Simulation summary

Al2In3P5 [C2/m] / GGA-PBEsol / mean density of states in a window of roughly ±0.4 eV centred on EF: 0.427 states/eV per atom
YPdAl5 [P4/mmm] / optB86b-vdW / mean density of states in a window of roughly ±0.4 eV centred on EF: 0.317 states/eV per atom
Be2Hf [P6/mmm], gallium dopant on a beryllium site (GaBe), 1 in every 24 substituted / MS-B86bl / mean density of states in a window of roughly ±0.4 eV centred on EF: 0.526 states/eV per atom
SiZr2 [I4/mcm], rhodium dopant on a zirconium site (RhZr), 1 in every 16 substituted / HSE12 / mean density of states in a window of roughly ±0.4 eV centred on EF: 0.392 states/eV per atom
InY4Zn3 [R-3m], neutral vacancy on the zinc sublattice (VZn) (8-fold site), periodic cell with 32 atoms / SOGGA / mean density of states in a window of roughly ±0.4 eV centred on EF: 0.880 states/eV per atom
MoS2Te2Ti [P-6m2], neutral vacancy on the sulfur sublattice (VS), periodic cell with 24 atoms / r2SCAN+D3(BJ) / mean density of states in a window of roughly ±0.4 eV centred on EF: 0.433 states/eV per atom / net spin magnetic moment per cell: 0.003 μ_B / maximum atom-resolved spin moment: 0.000 μ_B
FeRh2Pt9 [P4/mmm], Mn substituting for Fe, 1 in 4 / r²SCAN / mean density of states in a window of roughly ±0.4 eV centred on EF: 1.169 states/eV per atom / spin polarization P close to the Fermi level: -1.88 % / net spin magnetic moment per cell: 26.61 μ_B / maximum atom-resolved spin moment: 4.164 μ_B
Ba2IrGaN [P4/mmm] / HSE12s / mean density of states in a window of roughly ±0.4 eV centred on EF: 0.522 states/eV per atom
GeNi3PdPtSi3 [Pm] / vdW-DF2 / mean density of states in a window of roughly ±0.4 eV centred on EF: 0.415 states/eV per atom
CaTaAs2 [R-3m] / HSE / mean density of states in a window of roughly ±0.4 eV centred on EF: 0.381 states/eV per atom
AlMoPd6 [P4/mmm] / LDA / mean density of states in a window of roughly ±0.4 eV centred on EF: 0.706 states/eV per atom
O5PPdSr [C2/c], silver dopant on a palladium site (AgPd), 1 in every 4 substituted / r2SCAN-L (remark: doubtful: a missing or small moment may come from starting with too little spin, or none) / mean density of states in a window of roughly ±0.4 eV centred on EF: 0.293 states/eV per atom
Au2SbSr2 [C2/m] / r²SCAN / mean density of states in a window of roughly ±0.4 eV centred on EF: 0.422 states/eV per atom
B8 AlP, chromium dopant on an aluminum site (CrAl), 1 in every 18 substituted / HSE / mean density of states in a window of roughly ±0.4 eV centred on EF: 0.098 states/eV per atom / spin polarization P close to the Fermi level: 4.11 % / net spin magnetic moment per cell: 2.94 μ_B / maximum atom-resolved spin moment: 3.037 μ_B
MoSi2-type Ti2Pd [I4/mmm] / HISS / mean density of states in a window of roughly ±0.4 eV centred on EF: 0.486 states/eV per atom
AgBa4Ge [C2/c] / HSE / mean density of states in a window of roughly ±0.4 eV centred on EF: 0.740 states/eV per atom
B2GeV5 [I4/mcm], neutral oxygen interstitial defect (O(i)), periodic cell with 32 atoms / r2SCAN+rVV10 / mean density of states in a window of roughly ±0.4 eV centred on EF: 0.420 states/eV per atom
Al6CoNi2Pt3 [C2/m], gallium dopant on an aluminum site (GaAl) (next to 2 Co, 2 Ni and 4 Pt), 1 in every 12 substituted / GGA-PBEsol (remark: not the ground state) / mean density of states in a window of roughly ±0.4 eV centred on EF: 0.438 states/eV per atom / spin polarization P close to the Fermi level: -9.85 % / net spin magnetic moment per cell: 1.782 μ_B / maximum atom-resolved spin moment: 0.792 μ_B
InO4Pd2 [C2/c], zinc dopant on an indium site (ZnIn), 1 in every 4 substituted / r2SCAN+rVV10 / mean density of states in a window of roughly ±0.4 eV centred on EF: 0.405 states/eV per atom
Bi2GeTeY4 [P2/m], iodine dopant on a tellurium site (ITe), 1 in every 4 substituted / GGA-PBEsol / mean density of states in a window of roughly ±0.4 eV centred on EF: 0.248 states/eV per atom
CaLa2Zn [P4/mmm] / r2SCAN+D3(BJ) / mean density of states in a window of roughly ±0.4 eV centred on EF: 1.098 states/eV per atom
IrYZn [Cmcm], platinum dopant on an iridium site (PtIr), 1 in every 12 substituted / r²SCAN / mean density of states in a window of roughly ±0.4 eV centred on EF: 0.452 states/eV per atom
Ge4IrPt3 [Pm], neutral vacancy on the platinum sublattice (VPt) (site 1 of 3), periodic cell with 32 atoms / r2SCAN+D3(BJ)-ATM+SOC / mean density of states in a window of roughly ±0.4 eV centred on EF: 0.263 states/eV per atom
gamma-Ti3O5 [C2/c], W substituting for Ti (site 1 of 2), 4.17% W / HSE (remark: doubtful: the cell isn't fully relaxed) / mean density of states in a window of roughly ±0.4 eV centred on EF: 0.119 states/eV per atom
Si2Ti [P3212], manganese dopant on a titanium site (MnTi), 1 in every 9 substituted / r2SCAN+rVV10 / mean density of states in a window of roughly ±0.4 eV centred on EF: 0.361 states/eV per atom
CdHfPt [P21/m] / r²SCAN / mean density of states in a window of roughly ±0.4 eV centred on EF: 0.441 states/eV per atom
FeGaMo [P-62m], vanadium dopant on a molybdenum site, 1 in every 9 substituted / r²SCAN (remark: doubtful: the average over energy may be far from the value at the Fermi level itself, and can even change the other way) / mean density of states in a window of roughly ±0.4 eV centred on EF: 0.509 states/eV per atom
ErInPd2 [Fm-3m], neutral antisite indium on the palladium sublattice (InPd), periodic cell with 32 atoms / r²SCAN (remark: doubtful) / mean density of states in a window of roughly ±0.4 eV centred on EF: 1.280 states/eV per atom / net spin magnetic moment per cell: 23.94 μ_B
GeInPd5 [P4/mmm], gold dopant on a palladium site (AuPd) (12-fold site), 1 in every 20 substituted / r2SCAN+D3(BJ)-ATM+SOC / mean density of states in a window of roughly ±0.4 eV centred on EF: 0.277 states/eV per atom
Ge7Si6Sn3 [Cm] / TM / mean density of states in a window of roughly ±0.4 eV centred on EF: 0.071 states/eV per atom
NbSi7C8 [P-4m2], Al substituting for Si (site 3 of 3), 1 in 14 / GGA-PBEsol / mean density of states in a window of roughly ±0.4 eV centred on EF: 0.212 states/eV per atom
Au9CuIn2 [P4/mmm] / rVV10 / mean density of states in a window of roughly ±0.4 eV centred on EF: 0.329 states/eV per atom